[HISS] O-vacancy-bound H (one per vacancy) in a-In2O3 with 150 atoms per cell, mean over sites (remark: a learned potential made the glass; not checked against measurements): ΔE_fill per H from H2 gas, empty vacancy q = 0, filled vacancy q = +1, EF at CBM (negative = energetically favourable) = -0.68 eV, ΔE_fill per H from H2 gas, empty vacancy q = +2, filled vacancy q = +1, EF at CBM (negative = energetically favourable) = 0.03 eV
[DD-PBE0] V_O+2H complex in a-GaZnO (Ga:Zn = 1:5), mean over sites (remark: a learned potential made the glass; not checked against measurements): ΔE_fill per H from H2 gas, empty vacancy q = 0, filled vacancy q = 0, EF at CBM (negative = energetically favourable) = -0.14 eV
[HSE06] O vacancy occupied by a single H atom in amorphous In-Ga-Sn-O (In:Ga:Sn = 1:1:1), mean over sites (remark: a learned potential made the glass; not checked against measurements): ΔE_fill per H from H2 gas, empty vacancy q = 0, filled vacancy q = +1, EF at CBM (negative = energetically favourable) = -0.27 eV, ΔE_fill per H from H2 gas, empty vacancy q = +2, filled vacancy q = +1, EF at CBM (negative = energetically favourable) = -0.13 eV
[DD-PBE0] O vacancy occupied by a single H atom in amorphous In-Al-Zn-O (In:Al:Zn = 3:1:2), mean over sites (remark: a learned potential made the glass; not checked against measurements): ΔE_fill per H from H2 gas, empty vacancy q = 0, filled vacancy q = +1, EF at CBM (negative = energetically favourable) = -0.18 eV, ΔE_fill per H from H2 gas, empty vacancy q = +2, filled vacancy q = +1, EF at CBM (negative = energetically favourable) = -0.57 eV